With transition-state theory on ωB97M-V//r²SCAN+rVV10, we obtain for MoOF4 adsorbed on amorphous SiO2 with 4.1 OH per nm² (1.45 nm² cell) (remark: not checked against measurements; one patch of a glass that a learned potential made; the slab has a lower form) an Arrhenius Ea for molecular desorption at 250 °C of 0.93 eV, a log10 of the molecular desorption rate constant in s⁻¹ at 150 °C of 6.3, a log10 of the molecular desorption rate constant in s⁻¹ at 250 °C of 8.5, a log10 of the molecular desorption rate constant in s⁻¹ at 350 °C of 9.9 and a log10 of the molecular desorption rate constant in s⁻¹ at 450 °C of 10.9.

With transition-state theory on optB88-vdW//r²SCAN+rVV10, we obtain for bis(ethylcyclopentadienyl)ruthenium adsorbed on a full inhibitor layer of 3-hexyne (bound by hexyne → C6H9* + ½ H2; 3.2 per nm²) on clean Ru(0001) (lateral cell area: 1.57 nm²) (remark: not checked against measurements; with estimated vibrations) an Arrhenius Ea for molecular desorption at 250 °C of 0.81 eV, a log10 of the molecular desorption rate constant in s⁻¹ at 150 °C of 8.6, a log10 of the molecular desorption rate constant in s⁻¹ at 250 °C of 10.4 and a log10 of the molecular desorption rate constant in s⁻¹ at 350 °C of 11.7.